Computed values

We ran PBEsol on Ag₄Se₃S in Pm, No. 6 (remark: doubtful: the cell and its end members may not have kept one structure) and found that its mixing enthalpy with respect to C2/m AgSe and C2/m AgS is 3.358 meV atom⁻¹.